Calculated properties

Within HSE06 on r²SCAN geometries, an O atom (bonded to 4 Ga; 3.22 Å from the defect) at interstitial H (charge +1; as a hydroxyl; nearest metals Ga at 2.3 Å, Ga at 2.4 Å, Ga at 2.4 Å, Ga at 2.8 Å and Ga at 3.0 Å) in amorphous Ga₂O₃ (remark: such values missed their lab check; a learned potential made the glass) is found to have a quadrupole coupling C_Q of ¹⁷O of -1.95 MHz.

Within r²SCAN+rVV10, Ru_4 cluster adsorbed on Ru(0001) (putative global minimum, unreacted with the surface) (remark: this method missed its lab check; a larger cell may hold a lower, longer shape) is found to have a binding energy per atom against isolated adatoms (positive if bound) of 0.37 eV, an energy to detach one atom as an isolated adatom of 0.50 eV, an energy per atom relative to the bulk metal of 1.03 eV, a binding energy per atom against free atoms (positive if bound) of 5.64 eV and an energy to split into adsorbed clusters of 2 and 2 atoms of 1.03 eV.

Within HSE06 on r²SCAN geometries, selenium replacing nitrogen at the intrinsic stacking fault on the (111) plane in BN (F-43m) (net charge +1 e) (remark: not checked against measurements) is found to have a segregation energy (on the site nearest the fault plane, negative if bound, from the side of the polar fault on which the guest's energy is lower) of -0.150 eV and a segregation energy (on the lowest site near the fault, negative if bound, from the side of the polar fault on which the guest's energy is lower) of -0.176 eV.

Within HSE06-D3(BJ)//r²SCAN+rVV10 with a ωB97M-V cluster correction, the etch step (*O)2SiF2 + HF(g) → (*O)SiF3 + *OH (HF breaking the Si-O back bond, with a neighbouring group of the surface as the proton's relay; once the site has reacted with 1 HF) on amorphous SiO₂ with a surface concentration of 1.4 free –OH sites/nm² (Si site with initial bond lengths Si-F 1.58, 1.58 Å and Si-O 1.59, 1.60 Å, breaking the 1.60 Å bond, 1.45 nm² cell) (remark: r2SCAN+rVV10 missed its lab check on barriers; one patch of a glass that a learned potential made; one site of one small amorphous model; other bonds change too; the surface is metastable, as it has a lower form) is found to have an activation barrier (from the adsorbed state) of 1.45 eV, a transition-state energy (relative to the separated reactants) of 1.05 eV and an overall barrier (largest rise from any state to a later one) of 1.45 eV.

Within PBE0-D3(BJ), the gas-phase reaction TiF4 + NH3 → TiF3(NH2) + HF (remark: not checked against measurements) is found to have a reaction enthalpy at 298 K of 89.8 kJ/mol and a reaction entropy at 298 K and 1 bar of 27 J/(mol K).

Within transition-state theory on r²SCAN+rVV10, the reaction O-H* + AlMe3 → O-AlMe2* + CH4 (AlMe3 = trimethylaluminium) at a full inhibitor layer of bis(dimethylamino)dimethylsilane (bound by SiMe2(NMe2)2 + H* → SiC4H12N* + C2H7N; 1.8 per nm²), less one molecule per cell, on amorphous Al₂O₃ with 7.2×10¹⁴ OH/cm² (A = 1.11 nm², P = 10 Pa) (remark: not checked against measurements; one patch of a glass that a learned potential made; the slab has a lower form; with estimated vibrations) is found to have a log10 of the rate constant of desorption of the gaseous product in s⁻¹ (250 °C) of 11.6 and a log10 of the reaction probability per collision (250 °C) of 0.0.

Within r²SCAN+rVV10, the reaction Si-Si + HF → Si-F + H-Si of one molecule with one Si-Si bond in hydrogenated amorphous silicon carbide (SiC:H) with 42% H (modelled as Si40C44H60) (at one 2.4 Å bond picked for a low transition state, with the attacked Si bonded to 3 C and 1 Si, and the leaving Si to 3 C and 1 Si at angles of 96°, 101° and 118° to the bond, with the molecule beside it, before it reacts) (remark: the glass is a bond-switching model) is found to have a Bader charge of the attacked Si of 2.09 e, a Bader charge of the leaving Si of 2.03 e, a Bader charge of the molecule's F of -0.78 e and a Bader charge of the transferred H of 0.72 e.

Within r²SCAN on r²SCAN+rVV10 geometries, a freestanding ZnO thin film with (10-10) orientation and 6 cation layers derived from the wurtzite structure (P63mc) (2 by 1 cell, each surface having taken up 1 NH₃ for every 34 Å²) (remark: not checked against measurements) is found to have a surface energy (mean of both faces, relative to the crystal and free NH3 at 0 K) of 0.5 J/m2, an energy relative to the bulk wurtzite (P63mc) phase and free NH3 at 0 K of 90.3 meV per cation and an energy change from the bare film (per NH3 taken up, negative if favorable) of -1.259 eV.